Calculated properties

Crystal & Space group & Case & Method & Result \\
\hline
KRuO$_{3}$ & No. 148 & - & DFT-r2SCAN & electron density of states mass 30 m_e; effective density of conduction states at 300 K 4e+21 per cm³; distance to the next conduction band of its spin 0.29 eV; hole mass 1.6 m_e; hole density of states mass 6.1 m_e; effective density of valence states at 300 K 3.8e+20 per cm³ \\
Ni$_{5}$Sb & No. 67 & 121Sb Mössbauer effect & DFT-r2SCAN & isomer shift against InSb (Sb) 3.47 mm/s; quadrupole coupling (Sb) -1.47 mm/s; field gradient Vzz (Sb) 3.35 ×10²¹ V/m²; field gradient's asymmetry (Sb) 0.31 \\
MnRuPdAl & No. 216 & - & DFT-r2SCAN & bulk modulus 185 GPa \\
C$_{12}$H$_{12}$N$_{10}$O$_{10}$S$_{2}$Zn & No. 2 & - & r²SCAN+rVV10 & electron density of states mass 5.9 m_e; effective density of conduction states at 300 K 3.6e+20 per cm³; distance to the next conduction band 0.05 eV; hole density of states mass 25 m_e; effective density of valence states at 300 K 3.2e+21 per cm³; distance to the next valence band 0.03 eV \\